Calculated properties

a perovskite cell of 4 SrTiO3 units with 1 of its strontium atoms replaced by barium ((110) layer, in-plane strain ε_xx = ε_yy = 0%, Pm space group) was studied in GGA-PBEsol (remark: not checked against measurements; for one orientation of the dopants), where its lowest zone-center optical phonon (20-atom cell, no LO-TO splitting) equals 36 cm-1 and its highest zone-center optical phonon (20-atom cell, no LO-TO splitting) equals 813 cm-1. V_{Ta}-mediated Ge_{Ta} diffusion in WC-type tantalum nitride (path: the lowest for long-range travel within one plane) was studied in RPBE (remark: not checked against measurements), where its migration barrier equals 2.69 eV. Within r²SCAN+rVV10, layered hexagonal (held flat) GaN with Mg on 16.7% of the cation sites and Si on 16.7% of the cation sites (stress-free, one quasi-random Ga32Mg8Si8N48 cell) (remark: not checked against measurements) is found to have a lattice constant a of 3.309 Å and a lattice constant c of 4.524 Å. The reaction Al* + 3 F* + 2 CH3OH(g) → Al vacancy + AlF(OCH3)2(g) + 2 HF(g) at a top Al atom (originally bonded to 3 O and 3 F) on fluorinated alpha-Al2O3(0001), 15.3 F/nm² (1.37 nm² supercell) was studied in r²SCAN+rVV10 (remark: this method missed its lab check on which materials etch), where its overall reaction energy per atom removed equals 5.86 eV. Within r2SCAN meta-GGA, an O atom (bonded to 3 In; 2.93 Å from the defect) at an O vacancy holding one H (charge +1; as H on metal; the missing O was bonded to 3 In and 1 Zn; nearest metals In at 2.1 Å, In at 2.3 Å, Zn at 2.4 Å, In at 2.7 Å and Zn at 3.1 Å) in a-InGaZnO (In:Ga:Zn = 4:2:3) (remark: such values missed their lab check; a learned potential made the glass) is found to have a quadrupole coupling C_Q of ¹⁷O of 4.93 MHz and a field-gradient asymmetry η of 0.32. Within rev-vdW-DF2 with spin-orbit coupling, 2L WS2 (3R, AbA/BcB) (P_⊥ = 1 GPa, sites bottom → top, anions uppercase) (remark: not checked against measurements) is found to have a splitting of the top two valence bands at K of 88 meV and a mean electrostatic potential at the upper layer's atoms minus the lower's of -74.9 mV. the +2 charge state of the peroxide created when holes self-trap in amorphous InGaZnO4 with its density lowered to 4.75 g/cm³ (on atoms within a few Å of an O site at the top of the valence band, originally bonded to Ga at 1.85 Å, Zn at 1.99 Å, In at 2.07 Å, Fermi level at the conduction band minimum, against the perfect film) was studied in HISS (remark: a learned potential made the glass; not checked against measurements, and a related check on crystals missed; one site in one model), where its formation energy (charge +2) equals 4.55 eV. Within GGA-PBEsol, intermetallic KAu3Sn3 in Pmmn (structure optimized with r2SCAN, axes chosen so that c > b > a) is found to have a mean Fermi velocity of 7.08 ×10⁵ m/s. Within r²SCAN+rVV10, layered hexagonal (held flat) Al0.75Sc0.25N with O on 12.5% of the anion sites and compensating vacancies on 4.17% of the cation sites (stress-free, one quasi-random Al34Sc12N42O6 cell) is found to have a mean Bader charge of Al of 2.52 e, a mean Bader charge of Sc of 1.90 e, a mean Bader charge of N of -2.34 e and a mean Bader charge of O of -1.68 e. The reaction SiH2* → SiH* + H* (decomposition of an adsorbed fragment; the group's H moves to a surface Ge atom that is two bonds from its site) bridging the two atoms of one dimer (Ge and Ge) on otherwise clean Ge(001)-2×1 with an in-plane strain of +1.5% (2.64 nm² supercell) was studied in r²SCAN+rVV10 (remark: this method missed its lab check on barriers), where its activation barrier equals 1.39 eV and its reverse barrier equals 1.07 eV. antipolar orthorhombic (Pbca) HfO2 with Ca on 3.12% of the cation sites and compensating vacancies on 1.56% of the O sites (clamped to the polar phase's (001) plane at +3% biaxial strain, in its own lowest orientation, one quasi-random Hf31CaO63 cell) was studied in GGA-PBEsol (remark: not checked against measurements), where its energy relative to the polar Pca21 film equals -33.5 meV per formula unit. Within scalar-relativistic MP2, an isolated neutral Mn–Br atom pair (lowest state found, impact parameter b = 0, vs. E_cm) (remark: not checked against measurements) is found to have a distance of closest approach (at 10 eV) of 1.500 Å, a distance of closest approach (at 30 eV) of 1.287 Å, a distance of closest approach (at 300 eV) of 0.795 Å and a distance of closest approach (at 1000 eV) of 0.560 Å.